Simulation summary

FeTa3(PO4)6 (space group R3) / r²SCAN+U and HSE06 (remark: signs depend on the cell's orientation) / piezoelectric stress constant (e11) 0.00 C m⁻² / piezoelectric stress constant (e14) 0.05 C m⁻² / piezoelectric stress constant (e15) 0.04 C m⁻² / piezoelectric stress constant (e22) 0.05 C m⁻² / piezoelectric stress constant (e31) 0.06 C m⁻² / piezoelectric stress constant (e33) -0.04 C m⁻²
Zn(N3)2 (space group C2), holes / r²SCAN with spin–orbit coupling / thermoelectric power (TEP) at 900 K with doping of 1e+18 per cubic centimetre 796 μV/K / thermoelectric power (TEP) at 900 K with doping of 1e+19 per cubic centimetre 598 μV/K / thermoelectric power (TEP) at 900 K with doping of 1e+20 per cubic centimetre 401 μV/K / thermoelectric power (TEP) at 900 K with doping of 1e+21 per cubic centimetre 214 μV/K